Simulation summary

RPBE-D3//r2SCAN+rVV10 run on acetone adsorbed on α-cristobalite SiO2(101) with 4.9 single silanols per nm², coverage 0.61 per nm², intact (remark: the same calculation in r2SCAN+rVV10 missed its lab check) finished: E_slab+ads − E_slab − E_ads,free = -0.69 eV
ωB97M-V//r2SCAN+rVV10 run on MoO₂Cl₂ adsorbed on H-terminated Si(110), with one H on each top Si atom, 0.80 intact molecules per nm² (remark: not checked against measurements; at best metastable, as a reacted form is lower in r2SCAN+rVV10) finished: E_slab+ads − E_slab − E_ads,free = -0.40 eV
RPBE-D3//r2SCAN+rVV10 run on acetylacetone (enol) adsorbed on fluorinated α-Al2O3(0001), with 15.3 bridging F per nm², 0.73 intact molecules per nm² (remark: not checked against measurements) finished: E_slab+ads − E_slab − E_ads,free = -0.43 eV